formula	system	theory	remark	quadrupole coupling C_Q of ¹⁷O [MHz]
amorphous InGaZnO4 generated with a cooling rate of 270 K/ps	O atom (bonded to 2 In and 2 Zn at 1.91 to 2.31 Å), quenched, defect-free, sample ID 7	HSE06 on r²SCAN geometries	such values missed their lab check; a learned potential made the glass	-3.54